DFT results

Formula	Symmetry	System	Theory	Remark	Result	expt.
SrRuCoO₆ (strontium ruthenium cobalt oxide)	P312	neutral Sr self-interstitial (Srᵢ), 27-atom cell	AM05	-	net spin magnetization integrated over the cell 2.984 μB; maximum spin magnetic moment on a single atom 1.109 μB	-
Zr₂Si₂TeS	P4mm	-	PET-OMat-S (machine-learned potential)	-	V/N 20.0 Å³/atom	-
La6GeTe3S2	C2/m	P substituting for Te (site 2 of 2), 1 in 9	hybrid DFT (HSE06)	-	N(E) within ~0.4 eV of E_F 0.358 states/eV per atom	-
α-trigermanium tetranitride	-	Na on the Ge site (Na(Ge)) (site 2 of 2), 1 in 12	DFT-PBEsol	-	net spin magnetization integrated over the cell 3 μB; maximum spin magnetic moment on a single atom 0.477 μB	-
Mg-Ir-Cu compound Mg₃IrCu₂	P-3m1	-	rev-vdW-DF2	-	N(E) within ~0.4 eV of E_F 0.317 states/eV per atom	-
Ta3Nb4Mn	P4/mmm	(110) surface, 4.5 Å film	HISS	doubtful: the cells may be in different spin or electronic states, so their differences needn't come from the stated change	workfunction 4.60 eV	-
potassium hexachloroniobate(IV)	P4/mnc	neutral Cl vacancy (V(Cl)) (1-fold site), 36-atom cell	r2SCAN+D3(BJ)-ATM	-	N(E) within ~0.4 eV of E_F 0.807 states/eV per atom	-
CdHg2SeTe2	Cmc21	(010) surface, 7.8 Å film	PET-MAD-S 1.6 (machine-learned potential)	-	E_surf 0.20 J/m2	-
U₂IrC₂ (uranium iridium carbide)	I4/mmm	neutral interstitial H atom (Hᵢ), 25-atom cell	DFT-PBEsol	-	N(E) within ~0.4 eV of E_F 1.536 states/eV per atom; spin polarization near E_F 37.88 %; net spin magnetization integrated over the cell 7.834 μB; maximum spin magnetic moment on a single atom 0.728 μB	-
Y-Co-Ni compound Y₂Co₅Ni₅	Pmmm	-	DFT-PBEsol	-	N(E) within ~0.4 eV of E_F 1.256 states/eV per atom; spin polarization near E_F -52.14 %; maximum spin magnetic moment on a single atom 1.488 μB	-
La2Ag3CuSn4	P-4m2	neutral Sn vacancy (site 3 of 3), 30-atom cell	DFT-PBEsol	-	N(E) within ~0.4 eV of E_F 0.455 states/eV per atom	-
Ti-Au-In compound TiAuIn₂	P4/mmm	Cd on the In site (Cd(In)), 1 in 16	OFR2	-	N(E) within ~0.4 eV of E_F 0.571 states/eV per atom	-
Sr-Ca-Ga compound SrCa₂Ga₂	I4/mmm	-	vdW-DF	-	N(E) within ~0.2 eV of E_F 0.817 states/eV per atom	-
Y6Al2O	Fm-3m	-	SevenNet-0 (machine-learned potential)	-	polycrystalline shear modulus in the Voigt-Reuss-Hill approximation 12.67 GPa; modulus of elasticity (Hill average) 35.19 GPa; elastic stiffness c11 69.10 GPa; elastic stiffness c12 44.86 GPa; elastic stiffness c44 13.04 GPa; VRH Poisson's ratio 0.389	-
CsNiC3N3S3	P21/c	-	DFT (r2SCAN)	-	maximum spin magnetic moment on a single atom 1.603 μB	-
P₄N₆O	Pnnm	(010)-oriented surface, 3.4 Å film	HISS	-	E_vac − E_VBM 7.14 eV	-
Mg-Ag compound Mg₄Ag₃	I4/mmm	(100)-oriented surface, 5.0 Å film	DFT (r2SCAN)	-	calculated band gap E_g 0.00 eV	-
ilmenite-type calcium metastannate	-	Na on the Ca site (Na(Ca)), 1 in 8	DFT-PBEsol	-	ΔE_sub 5.07 eV	-
Zr₂IrP (zirconium iridium phosphide)	P-1	Nb on the Zr site (Nb(Zr)) (next to 3 Ir and 4 P), 1 in 16	DFT-PBEsol	-	ΔE_sub 0.94 eV	-
In7AlSb8	P1	Pb substituting for In (site 7 of 7), 1 in 14	r2SCAN+SOC	doubtful: it includes the strain energy of another functional's geometry	ΔE_sub 0.94 eV	-
Sc₆Fe₃Zn₃B₂C	C2/m	-	DFT (r2SCAN)	-	N(E) within ~0.4 eV of E_F 0.531 states/eV per atom; spin polarization near E_F -29.01 %; maximum spin magnetic moment on a single atom 1.539 μB	-
Ga₂SeS	Pm	two-dimensional (2D) nanosheet, 2 layers	r2SCAN+D3(BJ)	-	electron affinity 3.67 eV	-
Ga₃Al₂N₄P	Cm	Ge on the Ga site (Ge(Ga)) (next to 4 N), 1 in 9	DFT (r2SCAN)	-	ΔE_sub 2.46 eV	-
AgZnGaTe₃ (silver zinc gallium telluride)	Cm	(010)-oriented surface, 4.3 Å film	DFT-PBEsol	-	E_surf 0.26 J/m2	-
Fe4Al3Si	P4/mmm	(110) surface, 4.0 Å film	hybrid DFT (HSE06)	-	calculated band gap E_g 0.00 eV	-
Pb₆CdSnS₈ (lead cadmium tin sulfide)	P2/m	neutral Sn self-interstitial (Snᵢ), 32-atom cell, from the pure elements	rev-vdW-DF2	doubtful: it includes the strain energy of another functional's geometry	formation energy 2.61 eV	-
strontium fluorotitanate	R-3m	(11-20)-oriented surface, 7.2 Å film	HISS	-	E_vac − E_VBM 12.05 eV	-
MgHg2Se3	Imm2	(100) surface, 4.3 Å film	hybrid DFT (HSE06)	-	calculated band gap E_g 2.46 eV	-
AlB2-type chromium diboride	-	(11-20)-oriented surface, 7.4 Å film	r2SCAN+rVV10	doubtful	workfunction 5.68 eV	CrB2 (P6/mmm): work function 3.36 eV (probably effective work function, thermionic emission)
Pd6CuAs	I4/mmm	(100) surface, 6.1 Å film	DFT (r2SCAN)	-	workfunction 4.95 eV	-
HCoOCl	P63mc	-	PBEsol+U	-	maximum spin magnetic moment on a single atom 2.711 μB	-
Mn₂Rh₆B (manganese rhodium boride)	Fm-3m	(111)-oriented surface, 13.4 Å film	r2SCAN+rVV10	-	total magnetic moment per atom 1.06 μB/atom	-